Simulation summary

strained cells' levels (r2SCAN, without spin-orbit coupling) predicts that 2H-GaSb (temperature: 900, bands: hse06, carriers: electrons, doping: 19) has an electron DP constant of 8.3 eV.
DFT-r2SCAN predicts that tetragonal CaTa$_{2}$O$_{6}$ (P4$_{2}$/mnm, No. 136) has a calculated band gap E$_{g}$ of 3.1 eV. In experiments on CaTa2O6 (phase not stated), the band gap is 4.0 eV.
DFT-r2SCAN predicts that orthorhombic Cs$_{3}$YSb$_{2}$ (Ibam, No. 72) (temperature: 300) has a κ$_{L}$,c(300 K) from DFT (r2SCAN) + phonon BTE of 0.67 W m⁻¹ K⁻¹.
DFT-r2SCAN predicts that tetragonal InSn$_{3}$ (P$\bar{4}$m2, No. 115) has a modulus of rigidity (G) of 13 GPa and a Young modulus of 35 GPa.
Boltzmann equation in PET-MAD, on a structure that the potential relaxed and DFT didn't gives PdO2 (Pnnm) (temperature: 300) an isotropic average of the lattice thermal conductivity κ$_{l}$ at 300 K from MLP-based BTE calculations of 33.75 W m⁻¹ K⁻¹, a κ$_{L}$ along the highest-κ$_{L}$ direction (BTE, MLIP, 300 K) of 45.06 W m⁻¹ K⁻¹, a lattice thermal conductivity along the least conductive direction at 300 K (BTE, machine-learned potential) of 26.58 W m⁻¹ K⁻¹, a ratio of maximum to minimum directional lattice thermal conductivity at 300 K from the Boltzmann transport equation with a machine learning interatomic potential of 1.70, a directionally averaged lattice thermal conductivity κ$_{L}$ of the isotopically pure crystal at 300 K from the phonon BTE with an ML potential of 35.30 W m⁻¹ K⁻¹ and a MLIP-predicted mean relative line width of the phonon modes at 300 K from the Peierls-Boltzmann equation of 0.80 %.
DFT-r2SCAN gives tetragonal KLaW$_{2}$O$_{8}$ (I$\bar{4}$, No. 82) a bulk elastic modulus of 73 GPa.
r2SCAN, static, by perturbation theory predicts that orthorhombic NaMoIO$_{6}$ (P2$_{1}$2$_{1}$2, No. 18) has a powder-averaged static SHG coefficient of 4.36 pm/V and a max. static d$_{eff}$ (all polarizations parallel) of 5.95 pm/V.
the Boltzmann equation for a metal (r2SCAN, scaled by Ziman's formula, with PBEsol's spin-orbit correction) predicts that HfAl2 (Fd-3m) (spin-orbit: if heavy) has a phonon-limited resistivity at 77 K from the Ziman formula (r2SCAN, including any spin-orbit correction) of 4.57 μΩ-cm.
r2SCAN+D4 gives hexagonal TiBr$_{2}$ (P6$_{3}$/mmc, No. 194) a heat of formation of -1.3 eV atom⁻¹. In experiments on TiBr2 (P-3m1), the formation enthalpy is -402 kJ/mol (298.15 K).
DFT-r2SCAN gives orthorhombic AlSn$_{2}$Ge$_{2}$TaO$_{12}$ (Cmm2, No. 35) a mean atomic volume of 11 Å^3/atom.
DFT-r2SCAN predicts that the tetragonal CaTiN$_{2}$ (102) surface (I$\bar{4}$2d, No. 122) (remark: perhaps lowered by a distortion) has a surface energy per unit area of 1.7 J/m2.
DFT-HSE06 gives orthorhombic CsCuO (Ibca, No. 73) a lattice contribution to the a-axis thermal conductivity at 300 K (HSE06 + BTE) of 0.33 W m⁻¹ K⁻¹, a b-axis lattice thermal conductivity at 300 K (HSE06, phonon BTE) of 0.47 W m⁻¹ K⁻¹, a HSE06 κ$_{ph}$(300 K) along the crystallographic c axis from the Peierls–Boltzmann equation of 0.51 W m⁻¹ K⁻¹, a phonon MFP at 50% of cumulative κ$_{L}$ at 300 K from the HSE06 Boltzmann transport equation of 3.4 nm, a κ$_{L}$,avg (300 K, isotopically pure, BTE, HSE06) of 0.44 W m⁻¹ K⁻¹ and a four-phonon scattering fraction for heat-carrying phonons at 300 K (BTE, HSE06) of 24.5 %.
DFT-r2SCAN gives the (102) surface of HfZrCu (P4/nmm) a surface energy per unit area of 2.0 J/m2.
r2SCAN+rVV10 gives rhombohedral Si$_{3}$BC$_{3}$P (R3m, No. 160) a net magnetization of 0.0 μB/atom.
DFT-r2SCAN gives the tetragonal Mg$_{2}$CuGa$_{4}$ (214) surface (P4/mmm, No. 123) a work function φ of 3.8 eV.
r2SCAN+rVV10 predicts that cubic CrCd$_{3}$Al$_{28}$Sb$_{32}$ (P$\bar{4}$3m, No. 215) has a modulus of rigidity (G) of 22 GPa and a Young modulus of 57 GPa.